## amorphous ternary oxide containing indium and zinc in a mole ratio of 1 to 1, O atom (bonded to 2 In and 2 Zn; 3.12 Å from the defect) at an O vacancy holding one H (charge +1; as H on metal; the missing O was bonded to 2 In and 1 Zn; nearest metals In at 2.0 Å, Zn at 2.1 Å, In at 2.2 Å, In at 3.1 Å and Zn at 3.7 Å)
LAK on r²SCAN geometries results
remark: such values missed their lab check; a learned potential made the glass
electric quadrupole coupling constant C_Q of the O-17 nucleus: 1.15 MHz

## amorphous ternary oxide containing indium and gallium in a mole ratio of 3 to 1, H atom (neighbours Ga at 1.53 Å (which has 3 O), In at 2.27 Å (5 O); nearest O at 2.14 and 2.58 Å) at interstitial H (charge -1; as H on metal; nearest metals Ga at 1.5 Å, In at 2.3 Å, In at 2.5 Å, In at 3.3 Å and Ga at 3.4 Å)
LAK on r²SCAN geometries results
remark: such values missed their lab check, which had only other elements; a learned potential made the glass; usually not the lowest form at this charge; includes a lasting rearrangement of the glass
²H C_Q: 0.089 MHz
EFG asymmetry parameter η: 0.27

## amorphous ternary oxide containing indium and gallium in a mole ratio of 1 to 1, O atom (bonded to 1 In and 2 Ga; 2.85 Å from the defect) at interstitial H (charge -1; as H on metal; nearest metals In at 1.8 Å, Ga at 2.7 Å, In at 2.8 Å, Ga at 2.9 Å and Ga at 3.1 Å)
LAK on r²SCAN geometries results
remark: such values missed their lab check; a learned potential made the glass; usually not the lowest form at this charge
electric quadrupole coupling constant C_Q of the O-17 nucleus: 4.46 MHz

## an isolated pair of neutral Se and Bi atoms, lowest electronic state found
scalar-relativistic r²SCAN results
highest occupied one-electron energy level at an internuclear separation of 0.35 Å: -4.09 eV
highest occupied one-electron energy level at an internuclear separation of 0.4 Å: -3.38 eV
highest occupied one-electron energy level at an internuclear separation of 0.45 Å: -3.24 eV
highest occupied one-electron energy level at an internuclear separation of 0.5 Å: -2.93 eV
highest occupied one-electron energy level at an internuclear separation of 0.6 Å: -3.14 eV
highest occupied one-electron energy level at an internuclear separation of 0.7 Å: -2.73 eV